Calculated properties

Calculations on the reaction W-O + HBr → W-Br + H-O of one molecule with one W-O bond in glassy WO3 (reacted state of a reactive W–O bond of 1.76 Å, one chosen for a low product, attacked W bound to 5 O, leaving O bound to 2 W, angle 126° to the bond) with r2SCAN+rVV10 (remark: a learned potential made the glass; its cells are open ones, with large voids; the molecule splits at another bond first) yield a Bader charge on the attacked W atom of 2.90 e, a partial charge (Bader) on the leaving O of -1.32 e, a Bader charge on the Br atom of the molecule of -0.43 e and a transferred-H Bader charge of 0.64 e.
With LAK on r2SCAN geometries, we obtain for an O atom (bonded to 2 In and 2 Zn; 2.93 Å from the defect) at an O vacancy (charge 0; the missing O was bonded to 4 Zn; nearest metals Zn at 1.5 Å, Zn at 1.6 Å, Zn at 1.7 Å, Zn at 2.9 Å and Zn at 3.2 Å) in amorphous In-Ga-Zn oxide (In:Ga:Zn = 5:1:6) (remark: such values missed their lab check; a learned potential made the glass) a NQCC C_Q for ¹⁷O of -1.63 MHz.
With HISS, we obtain for H interstitial in amorphous Ga-Sn-Zn-O (Ga:Sn:Zn = 1:2:4) (site mean, EF set to the CBM, μ = ½E(H2)) (remark: a learned potential made the glass; not checked against measurements) a ΔEf (charge +1) of -0.49 eV, a ΔEf (charge -1) of -0.40 eV and a defect formation energy for q = -1, with only the hydride counted at q = -1 of 0.55 eV.
With DFT (r2SCAN), we obtain for an O atom (bonded to 3 In and 1 Zn at 2.08 to 2.50 Å) in amorphous In-Zn oxide (In:Zn = 2:1) (defect-free, quenched sample 5) (remark: such values missed their lab check; a learned potential made the glass) a NQCC C_Q for ¹⁷O of 3.54 MHz and an asymmetry parameter η of the electric field gradient tensor of 0.54.
With LDA + Kubo-Greenwood on PBEsol geometries, we obtain for randomly distributed W_Al substitutional defects in RuAl [#221] (11.8 defects per 100 lattice sites, i.e. 24% of the Al sublattice, static lattice, directionally averaged) a ρ0 of 122 μΩ cm and a ρ_res/c (c = defect concentration) of 10 μΩ cm per % of sites.
Calculations on Ti on W's site in free-standing monolayer WS2 (2H) under 2% biaxial compression with r2SCAN+rVV10 (remark: not checked against measurements) yield a formation energy of the neutral defect relative to bulk hcp Ti and bulk bcc W of -0.22 eV.
With DFT (r2SCAN), we obtain for an O atom (bonded to 4 In; 3.24 Å from the defect) at an O vacancy holding one H (charge -1; as H on metal; the missing O was bonded to 4 In; nearest metals In at 1.9 Å, In at 2.2 Å, In at 2.4 Å, In at 2.4 Å and In at 3.4 Å) in non-crystalline In2O3 (remark: not checked against measurements; a learned potential made the glass; it may ionize in a larger cell; metals trap two of the electrons, and in HSE06 such forms are almost never as stable as charge +1; includes a lasting rearrangement of the glass; without the cell's charged background, about 0.2 eV higher per unit of positive charge; with the core hole its sign may differ) an initial-state contribution to the O 1s binding energy shift from the average over O atoms in the defect-free film of -0.07 eV and an initial-state contribution to the O 1s binding energy shift, referenced to the same atom with no defect present of -0.01 eV.
With DFT (LDA), we obtain for wurtzite AlN with 16.7% Zn and 16.7% Hf on the cation sublattice ((0001)-oriented film at -2% epitaxial strain, biaxial, one Al32Zn8Hf8N48 special quasirandom structure, uniform switching through the hexagonal layered (h-BN-type) phase) (remark: the same calculation in r2SCAN+rVV10 missed its lab check; real films switch at far lower fields) an intrinsic coercive field from the maximum slope of the switching path, forward of 35.4 MV/cm and an intrinsic coercive field from max. dE/dP along the path, backward switching of 35.6 MV/cm.
Calculations on an In atom (bonded to 5 O and 1 H; to 6 O without the defect; 2.14 Å from the defect) at an O vacancy holding one H (charge +1; as H on metal; the missing O was bonded to 3 In and 1 Ga; nearest metals Ga at 1.8 Å, In at 2.2 Å, In at 2.5 Å, In at 2.8 Å and In at 3.6 Å) in amorphous In-Ga-Zn oxide (In:Ga:Zn = 10:1:1) with LAK on r2SCAN geometries (remark: such values missed their lab check, which had only other elements; a learned potential made the glass; the structure isn't a minimum in HSE06) yield a ¹¹⁵In quadrupole coupling C_Q (eQV_zz/h) of -199 MHz.
With DFT (r2SCAN), we obtain for an O atom (bonded to 2 Ga and 2 Zn; to 1 In, 2 Ga and 1 Zn without the defect; 3.68 Å from the defect) at an O vacancy holding one H (charge -1; as H on metal; the missing O was bonded to 2 In, 1 Ga and 1 Zn; nearest metals In at 1.7 Å, Zn at 2.2 Å, Ga at 2.3 Å, In at 3.1 Å and Ga at 3.4 Å) in amorphous In-Ga-Zn oxide (In:Ga:Zn = 2:3:1) (remark: not checked against measurements; a learned potential made the glass; it may ionize in a larger cell; metals trap two of the electrons, and in HSE06 such forms are almost never as stable as charge +1; without the cell's charged background, about 0.2 eV higher per unit of positive charge; with the core hole its sign may differ) an initial-state contribution to the O 1s binding energy shift from the average over O atoms in the defect-free film of -0.37 eV and an initial-state contribution to the O 1s binding energy shift, referenced to the same atom with no defect present of 0.25 eV.
With PBEsol (partly with r2SCAN force constants) + T-matrix, we obtain for a Zn-for-Si substitution (Zn_Si) in beta-Si3N4 (charge-neutral, N↑ − N↓ = 2) (remark: not checked against measurements; leaves out scattering by the defect's spin or reorientation; this method makes the pure crystal's conductivity far too high; the force constants are rough; sensitive to a small gap between the defect's levels) a lowest resonant phonon-scattering frequency, sharp or broad, from the scattering phase shifts of 4.0 THz.
Calculations on the reactant complex for gas-phase oxidative addition of PH3 to Ru(CO)4 to give RuH(PH2)(CO)4 (spin-zero state) with ωB97X-D3(BJ) yield a distance between the P and H atoms whose bond is broken in the reaction of 1.41 Å, a MBO of the P–H bond that breaks in the reaction of 0.95, a Ru–P distance (bond formed in the reaction) of 2.31 Å, a Mayer bond order of the Ru–P bond formed in the reaction of 0.93, a Ru–H distance (bond formed in the reaction) of 3.23 Å and a Mayer bond order of the Ru–H bond formed in the reaction of 0.00.